formula	system	functional	remark	result
interstitial H in a stack of amorphous HfO2 between TaN(001) electrodes with 4.8 extra O per nm²	electrode side of interface 1, 3.2 Å from the interface, 8.0×10¹³ /cm²	HSE06	one site in one model; includes a wider rearrangement of the stack; only its sign was checked against measurements	shift of the electron barrier (positive if the effective work function rises) 0.04 eV
single W atom on free-standing graphene with a six-atom vacancy (one ring removed) whose 6 edge atoms are each terminated by one F	-	rev-vdW-DF2 on r2SCAN+rVV10 geometries	not checked against measurements; a trap on the path costs more to leave; the highest hop lies on one face, not in the crossing; assumes that the spin changes freely	barrier to pass through the sheet from where it lands 1.82 eV